Calculations on Mo$_2$ZnMgAs$_4$ (#164) with PBEsol+DMFT yield a long-time d-shell moment in the paramagnet (maximum over sites) of 0.132 Bohr magnetons, a largest instantaneous d-shell magnetic moment of 1.796 Bohr magnetons and a m*/m$_{band}$ of 1.170. Calculations on GdNi4In (F-43m) with PBEsol yield a mean atomic volume of 14.1 A^3/atom.